| crystal | space group | system | functional | result |
|---|---|---|---|---|
| MnNi5 | Cmmm, orthorhombic | (100) surface, slab thickness = 5.2 Å | vdW-DF-cx | theoretical band gap 0.00 eV |
| CrB-type niobium monoboride | Cmcm, orthorhombic | Pt_Nb, 1 of 14 replaced | MACE-MPA-0 (machine-learned potential) | substitution energy 2.02 eV |